Relaxed structures from a DFT study of Cl on P's site in Ga3AlP4 (P-43m)

They can include metastable forms and reference structures, such as a clean host or a free molecule. Learned potentials proposed many of the starting structures, and made any amorphous part.

A periodic cell (Al6ClGa18P23, charge +2), relaxed in r2SCAN with forces of up to 0.14 eV/Å left:
48
Lattice="-5.4595 -5.4595 5.4595 -5.4595 5.4595 5.4595 -5.4595 0 -10.9189" pbc="T T T"
P -6.845 1.329 -6.817
Ga -7.985 -2.548 -5.681
Al -5.43 0.011 -5.453
Ga -8.209 2.715 -5.454
Cl -9.595 -4.147 -4.167
P -6.798 -1.368 -4.084
P -9.549 1.346 -4.101
Ga -10.898 2.72 -2.764
Ga -8.177 0.01 -2.745
Ga -2.723 -0.023 -2.734
Ga -5.432 2.701 -2.724
Ga -11.121 -2.548 -2.552
P -14.995 -1.379 -1.379
P -9.524 -1.364 -1.367
P -4.089 -1.371 -1.371
P -12.255 1.324 -1.405
P -6.816 1.353 -1.379
P -9.566 4.061 -1.351
Ga -8.185 -2.747 0.012
Al -10.888 0.012 0.011
Al -5.46 -0.015 -0.012
Ga -8.155 2.704 0.012
P -12.25 -1.401 1.327
P -4.099 1.358 1.35
P -9.534 -4.105 1.365
P -6.822 -1.376 1.351
P -9.529 1.355 1.365
P -6.812 4.093 1.361
Ga -5.467 -2.747 2.697
Ga -8.174 -0.019 2.725
Ga -2.744 0.001 2.689
Ga -10.876 2.71 2.718
Ga -5.464 2.712 2.714
Ga -13.446 -0.211 2.908
P -6.823 -4.087 4.083
P -9.546 -1.372 4.081
P -4.12 -1.361 4.064
P -12.261 1.378 4.097
P -6.818 1.356 4.083
Ga -8.212 -2.751 5.442
Al -5.456 0.012 5.448
Ga -8.186 2.716 5.431
Al -5.544 5.366 5.358
Al -10.896 -0.019 5.46
P -6.845 -1.357 6.785
P -9.551 1.373 6.808
P -6.824 4.081 6.824
Ga -8.219 0.004 8.159

A periodic cell (Al6ClGa18P23), relaxed in r2SCAN with forces of up to 0.16 eV/Å left:
48
Lattice="-5.4595 -5.4595 5.4595 -5.4595 5.4595 5.4595 -5.4595 0 -10.9189" pbc="T T T"
P -6.829 -1.341 -9.535
Ga -8.176 0.046 -8.147
P -6.807 1.416 -6.834
Ga -8.011 -2.549 -5.66
Al -5.496 0.053 -5.457
Ga -8.187 2.695 -5.477
P -6.845 -1.341 -4.061
P -9.556 1.349 -4.099
P -4.064 1.34 -4.082
Ga -10.798 -2.803 -2.929
Ga -10.888 2.726 -2.782
Ga -5.452 -2.715 -2.728
Ga -8.246 -0.003 -2.676
Ga -2.714 -0.006 -2.702
Ga -5.417 2.675 -2.712
P -4.115 -1.347 -1.352
P -12.239 1.371 -1.432
P -6.838 1.365 -1.354
P -6.838 -4.056 -1.349
P -9.613 -1.354 -1.344
P -9.592 4.091 -1.342
Ga -8.249 -2.687 0.005
Al -10.909 0.016 0.004
Al -5.485 0.002 0.016
Ga -8.194 2.727 0.023
Cl -14.517 0.8 0.853
P -12.211 -1.445 1.352
P -6.864 -1.346 1.378
P -4.097 1.345 1.355
P -9.574 1.384 1.386
P -6.824 4.099 1.37
Ga -5.499 -2.707 2.725
Ga -5.469 2.688 2.697
Ga -8.22 0.014 2.754
Ga -13.415 -0.247 2.921
P -4.106 4.036 4.041
P -6.823 -4.064 4.13
P -9.575 -1.363 4.113
P -4.149 -1.335 4.101
P -6.845 1.378 4.1
Al -5.519 5.347 5.348
Ga -8.196 -2.689 5.506
Al -10.923 0.023 5.477
Al -5.526 0.007 5.506
Ga -8.2 2.753 5.461
P -9.592 1.424 6.831
P -6.888 -1.314 6.869
Ga -8.243 0.028 8.168

A periodic cell (Al6ClGa18P23, charge -2), relaxed in r2SCAN with forces of up to 0.11 eV/Å left:
48
Lattice="-5.4595 -5.4595 5.4595 -5.4595 5.4595 5.4595 -5.4595 0 -10.9189" pbc="T T T"
P -6.841 -1.286 -9.534
P -6.93 1.369 -6.801
Ga -7.957 -2.582 -5.682
Al -5.455 0.046 -5.511
Ga -8.252 2.778 -5.485
Al -10.934 -5.035 -5.081
P -6.777 -1.323 -4.125
P -9.56 1.36 -4.126
Ga -11.167 -3.095 -3.143
Ga -5.426 2.634 -2.794
Ga -10.898 2.756 -2.812
Ga -8.245 -0.072 -2.74
Ga -2.673 -0.006 -2.704
P -9.673 -1.533 -1.565
P -12.204 1.361 -1.486
P -6.779 -3.967 -1.357
P -4.09 -1.335 -1.38
P -6.861 1.325 -1.397
P -9.609 4.102 -1.399
P -15.143 -1.205 -1.208
Ga -8.24 -2.669 -0.073
Al -10.897 -0.099 -0.103
Al -5.495 0.009 -0.001
Ga -8.208 2.753 -0.022
Cl -14.151 1.006 1.055
P -9.473 -4.145 1.327
P -12.204 -1.467 1.292
P -9.575 1.313 1.317
P -6.882 -1.336 1.354
P -4.135 1.39 1.397
P -6.816 4.089 1.381
Ga -5.526 -2.73 2.702
Ga -8.227 0.01 2.743
Ga -10.887 2.752 2.688
Ga -2.799 -0.011 2.782
Ga -5.453 2.797 2.81
Ga -12.891 -0.683 3.41
P -6.832 -4.043 4.14
P -9.623 -1.368 4.057
P -4.188 -1.388 4.128
P -6.852 1.392 4.108
Ga -8.261 -2.682 5.442
Al -10.983 0.007 5.412
Al -5.542 0.012 5.509
Ga -8.193 2.773 5.482
P -6.973 -1.3 6.835
P -9.591 1.397 6.817
Ga -8.297 0.038 8.237

A periodic cell (Al6ClGa18P23, charge +1, atomic moments summing to 0.3 μB), relaxed in r2SCAN with forces of up to 0.11 eV/Å left:
48
Lattice="-5.4595 -5.4595 5.4595 -5.4595 5.4595 5.4595 -5.4595 0 -10.9189" pbc="T T T"
P -6.844 1.326 -6.826
Ga -7.96 -2.509 -5.713
Al -5.435 -0.001 -5.466
Ga -8.204 2.712 -5.471
Cl -9.612 -4.197 -4.174
P -6.792 -1.365 -4.092
P -9.545 1.328 -4.114
Ga -10.901 2.712 -2.772
Ga -8.177 -0.006 -2.749
Ga -2.721 -0.021 -2.747
Ga -5.432 2.699 -2.736
Ga -11.146 -2.514 -2.534
P -9.524 -1.365 -1.367
P -4.089 -1.376 -1.383
P -12.257 1.33 -1.416
P -6.816 1.353 -1.386
P -9.571 4.053 -1.36
Ga -8.181 -2.751 -0.001
Al -10.898 0 -0.008
Al -5.456 -0.01 -0.024
Ga -8.164 2.702 -0.001
P -12.248 -1.409 1.316
P -6.821 -1.374 1.339
P -4.1 1.367 1.333
P -6.813 4.087 1.348
P -9.531 -4.107 1.351
P -9.538 1.35 1.356
Ga -5.468 -2.749 2.688
Ga -8.177 -0.014 2.714
Ga -2.742 -0.002 2.678
Ga -10.883 2.707 2.711
Ga -5.464 2.712 2.707
Ga -13.438 -0.246 2.907
P -4.118 -1.356 4.044
P -6.816 -4.097 4.076
P -9.546 -1.373 4.07
P -12.267 1.367 4.081
P -6.818 1.355 4.075
Ga -8.204 -2.753 5.427
Al -10.903 -0.017 5.447
Al -5.454 0.001 5.441
Ga -8.184 2.716 5.427
Al -5.523 5.374 5.375
P -6.852 -1.353 6.777
P -9.557 1.373 6.798
P -6.822 4.078 6.815
Ga -8.218 0.001 8.153
P -9.541 -1.378 9.533

A periodic cell (Al6ClGa18P23), relaxed in r2SCAN with forces of up to 0.17 eV/Å left:
48
Lattice="-5.4595 -5.4595 5.4595 -5.4595 5.4595 5.4595 -5.4595 0 -10.9189" pbc="T T T"
Ga -8.277 -0.123 -8.083
P -6.939 1.33 -6.754
P -9.595 4.122 -6.77
P -9.489 -1.576 -6.611
Al -5.388 -0.012 -5.568
Al -10.9 -0.072 -5.448
Ga -8.247 2.729 -5.394
Ga -7.897 -3.164 -5.042
Cl -10.496 -4.126 -4.121
P -6.69 -1.356 -4.122
P -9.574 1.333 -4.081
Ga -8.119 -0.02 -2.81
Ga -2.765 -0.022 -2.803
Ga -5.433 2.701 -2.761
Ga -10.864 2.769 -2.723
Ga -11.263 -2.525 -2.508
P -9.427 4.279 -1.601
P -9.461 -1.44 -1.453
P -12.179 1.327 -1.386
P -6.806 1.351 -1.398
P -4.039 -1.36 -1.343
Al -0.347 -0.175 -0.133
Al -10.802 -0.061 -0.079
Ga -8.194 2.806 -0.137
Ga -8.127 -2.782 -0.016
Al -5.463 -0.014 -0.002
P -9.55 -4.11 1.302
P -12.185 -1.403 1.283
P -9.512 1.393 1.293
P -6.832 4.07 1.338
P -6.811 -1.381 1.367
P -4.12 1.311 1.425
Ga -13.361 0.371 2.321
Ga -8.183 0.002 2.692
Ga -5.485 2.72 2.744
Ga -10.821 2.763 2.741
Ga -5.455 -2.711 2.799
P -6.934 -4.094 4.022
P -9.554 -1.381 4.079
P -6.816 1.317 4.106
P -12.174 1.385 4.089
Ga -8.245 -2.774 5.483
Al -10.913 -0.036 5.457
Ga -8.232 2.632 5.473
P -6.958 -1.301 6.831
P -9.629 1.354 6.857
P -6.937 3.981 6.872
Ga -8.248 0.079 8.24

A periodic cell (Al6ClGa18P23), relaxed in r2SCAN with forces of up to 0.11 eV/Å left:
48
Lattice="-5.4595 -5.4595 5.4595 -5.4595 5.4595 5.4595 -5.4595 0 -10.9189" pbc="T T T"
P -6.625 -1.186 -9.664
P -6.916 1.34 -6.715
Ga -8.651 -3.18 -5.765
Al -10.579 -5.119 -5.609
Al -10.85 -0.01 -5.51
Al -5.577 -0.117 -5.381
Ga -8.265 2.73 -5.403
P -7.036 -1.58 -4.167
P -9.576 1.347 -4.067
P -4.16 1.299 -4.088
Cl -9.68 -4.264 -3.214
Ga -8.192 -0.066 -2.765
Ga -13.554 -0.041 -2.789
Ga -10.921 2.776 -2.771
Ga -5.517 -2.714 -2.738
Ga -2.727 -0.021 -2.736
Ga -5.455 2.713 -2.717
Ga -11.15 -2.542 -2.416
P -14.957 -1.354 -1.405
P -4.098 -1.369 -1.372
P -6.835 1.331 -1.386
P -12.237 1.358 -1.439
P -9.567 -1.315 -1.266
P -6.76 -4.088 -1.242
P -9.579 3.98 -1.231
Ga -8.246 -2.772 0.045
Al -5.455 -0.001 -0.017
Al -10.935 0.081 0.049
Ga -8.169 2.634 0.071
P -6.864 -1.347 1.327
P -4.081 1.365 1.341
P -12.302 -1.354 1.385
P -6.796 4.079 1.37
P -9.556 1.35 1.455
Ga -2.664 0.011 2.65
Ga -5.472 -2.68 2.655
Ga -5.431 2.722 2.735
Ga -8.173 -0.014 2.772
Ga -13.423 -0.263 3.115
P -6.803 -4.072 4.018
P -4.076 -1.323 3.967
P -9.541 -1.381 4.112
P -6.793 1.367 4.106
Ga -8.173 -2.781 5.417
Al -10.826 0.008 5.533
Ga -8.087 2.818 5.457
P -6.756 -1.426 6.749
P -9.452 1.413 6.832

A periodic cell (Al6ClGa18P23, charge -2), relaxed in r2SCAN with forces of up to 0.14 eV/Å left:
48
Lattice="-5.4595 -5.4595 5.4595 -5.4595 5.4595 5.4595 -5.4595 0 -10.9189" pbc="T T T"
Al -5.395 0.053 -10.519
P -6.854 1.323 -6.856
P -9.632 4.147 -6.736
Ga -7.908 -2.37 -5.639
Al -5.337 0.131 -5.503
Ga -8.162 2.735 -5.514
Al -10.946 0.034 -5.416
P -6.662 -1.143 -4.087
P -9.544 1.391 -4.091
Cl -8.956 -3.056 -3.713
Ga -11.395 -3.428 -3.487
Ga -5.511 -2.713 -2.687
Ga -8.219 0.02 -2.66
Ga -2.707 0.037 -2.721
Ga -10.969 2.67 -2.692
P -6.944 -4.124 -1.465
P -4.101 -1.333 -1.355
P -9.592 4.062 -1.363
P -9.612 -1.305 -1.338
P -12.327 1.334 -1.313
P -6.806 1.404 -1.342
Ga -8.155 -2.627 -0.077
Al -5.439 0.044 0.025
Ga -8.192 2.762 0.005
Al -10.877 0.018 0.057
P -12.278 -1.389 1.338
P -9.465 -4.004 1.356
P -6.791 -1.331 1.384
P -9.555 1.433 1.399
P -4.078 1.431 1.363
P -6.825 4.124 1.358
Ga -14.227 -0.265 2.134
Ga -5.504 -2.777 2.74
Ga -10.926 -2.722 2.705
Ga -8.194 0.026 2.713
Ga -2.79 -0.031 2.728
Ga -5.457 2.786 2.746
P -9.599 -1.314 4.059
P -4.171 -1.341 4.089
P -6.826 1.385 4.087
P -6.777 -4.147 4.164
Ga -8.208 -2.666 5.373
Al -11.005 0.071 5.395
Ga -8.228 2.714 5.454
P -6.888 -1.325 6.808
P -9.597 1.349 6.813
P -6.905 4.007 6.872
Ga -8.267 -0.02 8.227

A periodic cell (Al6ClGa18P23, charge -2), relaxed in r2SCAN with forces of up to 0.11 eV/Å left:
48
Lattice="-5.4595 -5.4595 5.4595 -5.4595 5.4595 5.4595 -5.4595 0 -10.9189" pbc="T T T"
Ga -8.122 0.047 -8.167
P -6.626 1.468 -7.007
P -9.529 -1.255 -6.828
Ga -8.11 2.578 -5.552
Al -5.462 0.075 -5.496
Ga -8.534 -2.641 -5.061
P -12.275 -1.247 -4.082
P -6.784 -1.228 -4.095
P -9.547 1.392 -4.086
Ga -10.524 -2.671 -3.106
Ga -5.473 -2.66 -2.791
Ga -2.68 0.015 -2.71
Ga -13.628 0.05 -2.684
Ga -8.162 0.067 -2.706
Ga -11.006 2.587 -2.65
P -6.845 -4.072 -1.41
P -4.098 -1.356 -1.375
P -9.545 -1.26 -1.348
P -6.787 1.406 -1.329
P -9.601 3.99 -1.274
P -12.462 1.469 -1.182
Ga -8.208 -2.662 -0.021
Al -5.436 0.01 -0.002
Al -10.963 0.051 -0.032
Ga -8.2 2.684 0.07
P -12.173 -1.492 1.322
Cl -14.977 0.223 1.286
P -4.047 1.354 1.316
P -6.815 4.097 1.35
P -9.477 -4.096 1.355
P -6.802 -1.35 1.364
P -9.582 1.349 1.398
Ga -5.442 2.675 2.64
Ga -10.823 -2.777 2.739
Ga -8.189 0.002 2.725
Ga -5.403 -2.661 2.763
Ga -13.393 -0.408 2.971
P -4.06 3.969 3.99
P -6.758 -4.079 4.147
P -9.528 -1.359 4.106
P -6.841 1.398 4.057
Al -5.616 5.102 5.296
Al -10.926 0.024 5.444
Al -5.463 0.065 5.443
Ga -8.259 2.684 5.446
Ga -8.133 -2.665 5.516
P -9.6 1.368 6.838
P -6.914 3.971 6.854

A periodic cell (Al6ClGa18P23), relaxed in r2SCAN:
48
Lattice="-5.4595 -5.4595 5.4595 -5.4595 5.4595 5.4595 -5.4595 0 -10.9189" pbc="T T T"
P -6.859 -1.316 -9.509
P -6.924 1.366 -6.792
Ga -7.907 -2.518 -5.712
Al -5.444 0.076 -5.494
Ga -8.248 2.773 -5.474
Al -11.017 -5.081 -5.097
P -6.755 -1.321 -4.107
P -9.549 1.352 -4.125
Ga -11.191 -3.115 -3.151
Ga -10.876 2.744 -2.823
Ga -8.242 -0.056 -2.743
Ga -2.701 -0.019 -2.706
Ga -5.409 2.62 -2.745
P -9.649 -1.563 -1.582
P -12.183 1.367 -1.468
P -4.104 -1.364 -1.365
P -6.847 1.324 -1.384
P -9.549 4.106 -1.389
P -15.143 -1.203 -1.185
Ga -8.232 -2.706 -0.071
Al -10.863 -0.097 -0.119
Al -5.473 0.011 0.022
Ga -8.172 2.718 -0.002
Cl -14.156 1.044 1.072
P -9.48 -4.126 1.343
P -12.164 -1.485 1.325
P -6.86 -1.364 1.342
P -9.553 1.316 1.303
P -4.133 1.39 1.415
P -6.812 4.088 1.379
Ga -5.536 -2.747 2.724
Ga -8.203 -0.005 2.727
Ga -10.875 2.704 2.684
Ga -2.813 -0.021 2.797
Ga -5.451 2.794 2.821
Ga -13.295 -0.264 2.932
P -6.873 -4.06 4.134
P -9.612 -1.362 4.07
P -4.2 -1.396 4.147
P -12.211 1.387 4.125
P -6.85 1.375 4.104
Ga -8.266 -2.685 5.458
Al -10.889 0.008 5.506
Al -5.549 0.002 5.523
Ga -8.187 2.757 5.476
P -6.974 -1.31 6.852
P -9.566 1.406 6.857
Ga -8.283 0.024 8.262

A periodic cell (Al12ClGa36P47, charge +2), relaxed in r2SCAN with forces of up to 0.13 eV/Å left:
96
Lattice="5.4595 10.9189 5.4595 5.4595 5.4595 -10.9189 -5.4595 10.9189 -5.4595" pbc="T T T"
P 1.334 14.99 -12.264
Ga 2.747 13.633 -10.894
Al 0.011 16.39 -10.887
Ga 2.723 19.098 -10.88
P 4.064 9.581 -9.587
P 1.351 12.283 -9.562
P -1.37 15.017 -9.56
P 4.096 15.02 -9.552
P 4.092 20.475 -9.553
P 1.363 17.745 -9.536
Ga 2.712 10.95 -8.172
Ga 0.02 13.671 -8.204
Ga 5.458 13.656 -8.181
Ga 2.737 16.379 -8.179
Ga 5.455 19.106 -8.187
Ga 2.729 21.838 -8.186
Ga 5.455 24.538 -8.203
Ga 5.239 8.401 -7.985
P 4.071 6.798 -6.804
P 1.361 9.558 -6.831
P 6.856 9.569 -6.813
P -1.345 12.258 -6.847
P 4.104 12.285 -6.821
P 1.368 15.018 -6.821
P 6.824 15.023 -6.827
P 4.096 17.746 -6.823
P 1.367 20.474 -6.829
P 6.819 20.48 -6.83
P 4.094 23.207 -6.823
Ga -2.526 13.86 -5.678
Ga 8.179 13.648 -5.47
Ga 2.741 13.655 -5.464
Al 0.022 16.397 -5.461
Al 5.448 16.372 -5.464
Ga 2.729 19.109 -5.466
Ga 8.153 19.1 -5.465
Al 5.448 21.832 -5.465
Ga 2.715 8.212 -5.439
Al 0.033 10.93 -5.45
Al 5.46 10.938 -5.439
Cl -4.154 12.215 -4.159
P 1.359 6.822 -4.106
P -1.344 9.531 -4.125
P 4.1 9.56 -4.094
P 1.386 12.285 -4.099
P 6.832 12.294 -4.089
P -1.352 15.029 -4.063
P 4.091 15.016 -4.094
P 9.548 15.017 -4.078
P 6.805 17.747 -4.102
P 1.371 17.753 -4.087
P 4.09 20.473 -4.096
Ga 2.717 21.843 -2.765
Ga 2.75 5.489 -2.747
Ga 0.026 8.174 -2.713
Ga 5.457 8.196 -2.721
Ga 2.742 10.92 -2.723
Ga 0.042 13.638 -2.739
Ga 5.452 13.65 -2.731
Ga 2.734 16.379 -2.73
Ga 8.153 16.383 -2.742
Ga -0.009 19.108 -2.74
Ga 5.451 19.112 -2.731
Ga -2.52 10.702 -2.52
P 1.334 4.121 -1.396
P -1.365 6.825 -1.366
P 4.101 6.826 -1.357
P 1.37 9.561 -1.365
P 4.098 12.286 -1.364
P 1.368 15.015 -1.369
P 6.823 15.014 -1.37
P -1.358 17.748 -1.36
P 4.097 17.748 -1.367
P 1.381 20.478 -1.371
P -1.345 12.311 -1.348
Al 0.012 5.493 0.011
Ga 2.74 8.197 -0.003
Al 0.025 10.911 0.023
Al 5.457 10.912 -0.012
Ga 2.732 13.645 -0.005
Ga 8.189 13.653 -0.009
Al -0.004 16.365 -0.006
Al 5.454 16.373 -0.011
Ga 2.716 19.08 -0.004
P 6.818 12.288 1.345
P 1.365 6.849 1.363
P 4.093 9.563 1.364
P 1.37 12.295 1.369
P 4.09 15.02 1.358
P 1.36 17.731 1.359
Ga 2.723 5.503 2.723
Ga 2.725 10.915 2.725
Ga 5.455 13.64 2.694
Ga 2.73 16.374 2.729
P 4.093 12.309 4.093
Al 5.369 10.833 5.369

A periodic cell (Al12ClGa36P47), relaxed in r2SCAN:
96
Lattice="5.4595 10.9189 5.4595 5.4595 5.4595 -10.9189 -5.4595 10.9189 -5.4595" pbc="T T T"
Ga 0.043 13.709 -13.637
P 1.469 15.21 -12.488
P 4.107 12.267 -12.263
P 4.089 23.189 -12.28
Ga 2.713 13.749 -11.037
Al 0.058 16.358 -10.969
Al -0.018 10.942 -10.922
Ga -2.722 13.65 -10.913
Ga 2.735 19.092 -10.918
Cl 5.876 6.786 -9.562
P 4.001 9.633 -9.6
P 1.345 12.37 -9.626
P -1.35 15.029 -9.574
P 4.085 15.021 -9.582
P 1.362 17.742 -9.563
P 4.086 20.485 -9.566
P 6.828 23.218 -9.541
Ga 0.006 8.201 -8.182
Ga -2.726 10.936 -8.179
Ga 2.675 11.007 -8.232
Ga 5.438 13.636 -8.222
Ga 0.002 13.674 -8.208
Ga 2.736 16.379 -8.199
Ga 8.128 16.365 -8.246
Ga 0.002 19.099 -8.185
Ga 5.446 19.11 -8.198
Ga 2.736 21.849 -8.19
Ga 5.084 8.426 -7.956
P -1.279 12.242 -6.854
P 6.797 14.996 -6.851
P 9.462 17.751 -6.912
P 1.426 9.533 -6.849
P 6.818 9.536 -6.848
P 4.085 12.286 -6.834
P 1.373 15.021 -6.829
P 4.091 17.746 -6.828
P 1.372 20.477 -6.825
P 6.796 20.491 -6.836
P 4.106 23.236 -6.839
P 4.003 6.783 -6.747
Al 10.611 16.221 -5.606
Al 0.072 10.87 -5.501
Al 5.428 10.895 -5.466
Ga 2.724 13.646 -5.456
Ga 8.114 13.58 -5.481
Al 5.447 16.363 -5.476
Ga 2.738 19.115 -5.455
Ga 8.139 19.1 -5.483
Al -0.003 5.452 -5.429
Ga 2.675 8.145 -5.373
Ga -2.721 8.198 -5.436
Al 0.029 16.386 -5.448
Ga -2.443 13.236 -5.053
P -1.28 9.521 -4.127
P 4.079 9.537 -4.085
P 6.774 12.246 -4.094
P 1.362 12.288 -4.087
P 9.441 14.918 -4.09
P 4.089 15.015 -4.095
P 6.797 17.739 -4.108
P 1.381 17.761 -4.077
P 4.094 20.484 -4.087
P 1.365 6.75 -4.014
P -1.284 15.035 -4.044
Ga -2.463 11.302 -3.12
Ga -2.72 16.377 -2.755
Ga 0.066 2.741 -2.658
Ga -2.721 5.467 -2.722
Ga 0.006 8.156 -2.706
Ga 2.73 10.925 -2.723
Ga 5.443 13.643 -2.725
Ga 0.09 13.712 -2.66
Ga 2.766 16.407 -2.716
Ga 8.135 16.363 -2.739
Ga -0.003 19.114 -2.718
Ga 2.732 5.351 -2.631
P 4.107 6.807 -1.355
P 1.373 9.546 -1.368
P 6.801 15.004 -1.353
P -1.298 12.337 -1.347
P 4.099 12.278 -1.349
P 1.445 15.056 -1.314
P 4.116 17.765 -1.344
P 1.355 20.505 -1.327
P 1.496 3.894 -1.165
Al 0.062 5.401 -0.028
Ga 2.741 8.178 -0.007
Al 0.004 10.912 -0.016
Al 5.471 10.917 0.01
Ga 2.772 13.65 0.043
Al 0.016 16.389 0.014
P 1.364 6.815 1.349
P 1.339 12.294 1.338
P 4.091 9.552 1.361
P 6.828 12.29 1.373
P 4.129 15.005 1.418

A periodic cell (Al12ClGa36P47, charge +1, atomic moments summing to 0.3 μB), relaxed in r2SCAN:
96
Lattice="5.4595 10.9189 5.4595 5.4595 5.4595 -10.9189 -5.4595 10.9189 -5.4595" pbc="T T T"
Cl 1.29 17.604 -15.083
P 1.333 14.985 -12.264
Ga 2.741 13.63 -10.904
Al -0.001 16.383 -10.897
Ga 2.72 19.101 -10.895
P 4.063 9.581 -9.581
P 1.351 12.289 -9.562
P -1.375 15.018 -9.554
P 4.091 15.019 -9.558
P 4.087 20.474 -9.555
P 1.357 17.744 -9.545
Ga 2.713 10.943 -8.184
Ga 0.008 13.661 -8.202
Ga 5.452 13.651 -8.187
Ga 2.732 16.375 -8.184
Ga 5.454 19.105 -8.189
Ga 2.723 21.839 -8.189
Ga 5.45 24.542 -8.202
Ga 5.228 8.402 -7.972
P -1.342 12.262 -6.853
P 4.067 6.802 -6.803
P 1.365 9.559 -6.836
P 6.845 9.572 -6.812
P 4.095 12.284 -6.826
P 1.359 15.017 -6.827
P 6.82 15.018 -6.832
P 4.094 17.743 -6.826
P 1.363 20.474 -6.83
P 6.817 20.477 -6.829
P 4.091 23.203 -6.824
Ga -2.51 13.865 -5.695
Ga 2.718 8.202 -5.454
Al 0.023 10.924 -5.461
Al 5.451 10.926 -5.455
Ga 8.174 13.643 -5.469
Ga 2.734 13.656 -5.47
Al 0.006 16.385 -5.469
Al 5.45 16.371 -5.465
Ga 2.73 19.11 -5.466
Ga 8.165 19.1 -5.465
Al 5.454 21.837 -5.463
P 1.36 6.828 -4.111
P -1.344 9.525 -4.125
P 4.093 9.557 -4.102
P 1.376 12.284 -4.103
P 6.817 12.288 -4.095
P -1.35 15.032 -4.076
P 4.09 15.014 -4.097
P 9.541 15.008 -4.088
P 1.366 17.748 -4.102
P 6.81 17.744 -4.102
P 4.094 20.474 -4.101
Ga 2.722 21.837 -2.754
Ga 2.736 5.484 -2.746
Ga 0.018 8.169 -2.719
Ga 5.45 8.196 -2.726
Ga 2.736 10.915 -2.728
Ga 0.026 13.642 -2.741
Ga 5.453 13.65 -2.729
Ga 2.73 16.38 -2.737
Ga 8.165 16.378 -2.738
Ga -0.009 19.103 -2.744
Ga 5.453 19.112 -2.73
Ga -2.517 10.682 -2.516
P 1.339 4.123 -1.399
P -1.366 6.828 -1.367
P 4.095 6.825 -1.365
P 1.362 9.559 -1.369
P -1.353 12.306 -1.356
P 4.094 12.284 -1.366
P 1.365 15.015 -1.372
P 6.819 15.015 -1.367
P -1.364 17.748 -1.364
P 4.095 17.744 -1.368
P 1.372 20.469 -1.378
Al 0.005 5.48 0.004
Ga 2.733 8.193 -0.009
Al 0.012 10.91 0.011
Al 5.455 10.912 -0.01
Ga 2.729 13.645 -0.005
Ga 8.189 13.653 -0.006
Al -0.01 16.365 -0.01
Al 5.457 16.377 -0.006
Ga 2.717 19.084 -0.009
P 1.362 6.839 1.36
P 4.088 9.559 1.361
P 1.364 12.29 1.364
P 6.818 12.284 1.35
P 4.091 15.018 1.357
P 1.357 17.73 1.356
Ga 2.725 5.484 2.724
Ga 2.726 10.915 2.726
Ga 5.455 13.64 2.706
Ga 2.731 16.373 2.731
P 4.098 12.295 4.097
Al 5.386 10.831 5.387

A periodic cell (Al6ClGa18P23, charge +2), relaxed in HSE06 with forces of up to 0.11 eV/Å left:
48
Lattice="-5.4595 -5.4595 5.4595 -5.4595 5.4595 5.4595 -5.4595 0 -10.9189" pbc="T T T"
P -6.834 1.312 -6.818
Ga -7.997 -2.547 -5.678
Ga -8.201 2.714 -5.467
Al -5.428 0.009 -5.435
Cl -9.605 -4.151 -4.151
P -6.809 -1.37 -4.077
P -9.542 1.35 -4.114
P -4.075 1.35 -4.076
P -12.277 4.089 -4.086
Ga -10.898 2.708 -2.768
Ga -8.183 0.018 -2.743
Ga -2.711 -0.029 -2.734
Ga -5.437 2.706 -2.721
Ga -11.129 -2.538 -2.545
P -6.804 -4.07 -1.371
P -14.994 -1.367 -1.375
P -9.509 -1.375 -1.364
P -4.084 -1.374 -1.373
P -12.259 1.323 -1.395
P -6.814 1.352 -1.373
P -9.582 4.067 -1.357
Ga -8.183 -2.755 0.028
Al -10.877 0.009 0.003
Al -5.457 -0.021 -0.017
Ga -8.164 2.708 0.002
P -12.246 -1.397 1.316
P -4.119 1.363 1.349
P -6.811 4.087 1.35
P -6.816 -1.372 1.352
P -9.521 1.347 1.361
Ga -5.461 -2.755 2.686
Ga -8.174 -0.025 2.731
Ga -2.754 0.009 2.683
Ga -10.868 2.711 2.709
Ga -5.468 2.722 2.722
Ga -13.437 -0.221 2.914
P -6.819 -4.083 4.082
P -9.553 -1.37 4.089
P -4.129 -1.358 4.059
P -6.817 1.353 4.084
Ga -8.219 -2.757 5.442
Al -5.455 0.015 5.449
Ga -8.176 2.722 5.435
Al -5.54 5.377 5.367
Al -10.908 -0.014 5.455
P -6.847 -1.359 6.775
P -9.547 1.366 6.792
Ga -8.216 0.008 8.155

A periodic cell (Al6ClGa18P23, charge +1, net moment 1 μB), relaxed in HSE06 with forces of up to 0.10 eV/Å left:
48
Lattice="-5.4595 -5.4595 5.4595 -5.4595 5.4595 5.4595 -5.4595 0 -10.9189" pbc="T T T"
P -6.836 1.321 -6.827
Ga -7.955 -2.497 -5.723
Al -5.443 -0.008 -5.459
Ga -8.202 2.711 -5.478
Cl -9.611 -4.193 -4.17
P -6.795 -1.371 -4.08
P -9.545 1.336 -4.117
P -4.078 1.344 -4.103
Ga -8.179 0 -2.751
Ga -10.909 2.711 -2.774
Ga -2.712 -0.017 -2.746
Ga -5.432 2.703 -2.738
Ga -11.152 -2.501 -2.527
P -9.507 -1.372 -1.365
P -4.085 -1.368 -1.383
P -12.257 1.324 -1.409
P -6.815 1.355 -1.387
P -9.582 4.053 -1.36
Ga -8.178 -2.757 0.014
Al -10.891 -0.007 -0.014
Al -5.457 -0.009 -0.027
Ga -8.165 2.705 -0.004
P -12.249 -1.407 1.31
P -6.815 -1.369 1.342
P -9.536 1.347 1.348
P -4.108 1.358 1.339
P -6.811 4.09 1.342
Ga -5.468 -2.76 2.683
Ga -8.178 -0.012 2.714
Ga -2.744 -0.004 2.683
Ga -10.873 2.705 2.712
Ga -5.465 2.717 2.707
Ga -13.439 -0.251 2.91
P -4.133 -1.356 4.043
P -6.812 -4.098 4.087
P -9.548 -1.369 4.073
P -12.271 1.373 4.076
P -6.814 1.351 4.074
Ga -8.215 -2.76 5.429
Al -10.907 -0.012 5.442
Al -5.453 0.005 5.444
Ga -8.182 2.716 5.422
Al -5.514 5.378 5.384
P -6.855 -1.356 6.765
P -9.553 1.367 6.789
P -6.824 4.082 6.811
Ga -8.215 0 8.151
P -9.542 -1.375 9.533
